Calculated properties

[r²SCAN+D3(BJ)] tetragonal bismuth orthogermanate (space group I4/mmm), ε_[110] = +1.5%, uniaxial: photon energy at which the absorption coefficient reaches 10 μm⁻¹ = 4.126 eV, reflectivity at 589 nm = 18.56 %, real part of the complex refractive index at 589 nm = 2.514, 589 nm extinction coefficient = 0.000, real part of the complex refractive index at 193 nm = 2.455, 193 nm extinction coefficient = 1.634; vs experimental value: unstrained Bi4Ge3O12 (I-43d): refractive index = 2.15 (298 K)
[hybrid DFT (HSE06)] CdSe (space group I-43m): photon energy at which the absorption coefficient reaches 10 μm⁻¹ = 2.951 eV, reflectivity at 589 nm = 19.43 %, real part of the complex refractive index at 589 nm = 2.556, 589 nm extinction coefficient = 0.212, real part of the complex refractive index at 193 nm = 1.709, 193 nm extinction coefficient = 1.687; vs experimental value: CdSe (P63mc): refractive index = 2.42 (wavelengths above 8 um)
[DFT (PBEsol)] Si3GeC6 (space group Cm), -1.2% uniaxial strain along [100]: photon energy at which the absorption coefficient reaches 10 μm⁻¹ = 3.338 eV, reflectivity at 589 nm = 26.30 %, real part of the complex refractive index at 589 nm = 3.105, 589 nm extinction coefficient = 0.032, real part of the complex refractive index at 193 nm = 3.578, 193 nm extinction coefficient = 2.092
[hybrid DFT (HSE06)] MgZnC (space group P4222): photon energy at which the absorption coefficient reaches 10 μm⁻¹ = 2.771 eV, reflectivity at 589 nm = 26.79 %, real part of the complex refractive index at 589 nm = 3.129, 589 nm extinction coefficient = 0.217, real part of the complex refractive index at 193 nm = 2.426, 193 nm extinction coefficient = 2.080
[DFT (r2SCAN)] trigonal LiRbGeF₆ (space group P312), biaxially strained by +1% in the (11-20) plane: photon energy at which the absorption coefficient reaches 10 μm⁻¹ = 8.004 eV, reflectivity at 589 nm = 2.540 %, real part of the complex refractive index at 589 nm = 1.379, 589 nm extinction coefficient = 0.000, real part of the complex refractive index at 193 nm = 1.470, 193 nm extinction coefficient = 0.000
[DFT (r2SCAN)] tetragonal AgBaPS₄ (space group I-4) (remark: doubtful: it relaxed to a cell whose proportions differ from the given one's by over 8%): photon energy at which the absorption coefficient reaches 10 μm⁻¹ = 3.307 eV, reflectivity at 589 nm = 16.42 %, real part of the complex refractive index at 589 nm = 2.363, 589 nm extinction coefficient = 0.000, real part of the complex refractive index at 193 nm = 1.932, 193 nm extinction coefficient = 1.245
[r²SCANh] orthorhombic aluminium tetraoxycarbide (space group Cmc2₁), ε_[100] = -1%, uniaxial: photon energy at which the absorption coefficient reaches 10 μm⁻¹ = 6.030 eV, reflectivity at 589 nm = 7.599 %, real part of the complex refractive index at 589 nm = 1.761, 589 nm extinction coefficient = 0.000, real part of the complex refractive index at 193 nm = 2.159, 193 nm extinction coefficient = 0.180; vs experimental value: unstrained Al4CO4 (orthorhombic): refractive index = 1.985 (at 589 nm, least principal value)
[hybrid DFT (HSE06)] trigonal AgRbSiCl₆ (space group P312), pressurized to 4 GPa: photon energy at which the absorption coefficient reaches 10 μm⁻¹ = 6.598 eV, reflectivity at 589 nm = 7.630 %, real part of the complex refractive index at 589 nm = 1.763, 589 nm extinction coefficient = 0.000, real part of the complex refractive index at 193 nm = 2.126, 193 nm extinction coefficient = 0.088
[rev-vdW-DF2] orthorhombic CdPb₃Se₄ (space group Amm2): photon energy at which the absorption coefficient reaches 10 μm⁻¹ = 1.390 eV, reflectivity at 589 nm = 50.56 %, real part of the complex refractive index at 589 nm = 4.876, real part of the complex refractive index at 193 nm = 1.017, 193 nm extinction coefficient = 1.645
[MGGAC] tetragonal LiSbO₂ (space group P4/nmm): photon energy at which the absorption coefficient reaches 10 μm⁻¹ = 1.618 eV, reflectivity at 589 nm = 19.97 %, real part of the complex refractive index at 589 nm = 2.340, 589 nm extinction coefficient = 0.735, real part of the complex refractive index at 193 nm = 1.487, 193 nm extinction coefficient = 1.208
[hybrid DFT (HSE06)] orthorhombic Hg₂Zn₂SSe₂Te (space group Amm2), cell parameters taken from Zn₂Cd₂SSe₂Te: photon energy at which the absorption coefficient reaches 10 μm⁻¹ = 2.641 eV, reflectivity at 589 nm = 23.24 %, real part of the complex refractive index at 589 nm = 2.842, 589 nm extinction coefficient = 0.218, real part of the complex refractive index at 193 nm = 2.260, 193 nm extinction coefficient = 1.958
[DFT (PBEsol)] BaCaAl4O8 (space group Pm), -0.75% biaxial strain in the (100) plane: photon energy at which the absorption coefficient reaches 10 μm⁻¹ = 5.317 eV, reflectivity at 589 nm = 9.982 %, real part of the complex refractive index at 589 nm = 1.924, 589 nm extinction coefficient = 0.000, real part of the complex refractive index at 193 nm = 2.271, 193 nm extinction coefficient = 0.330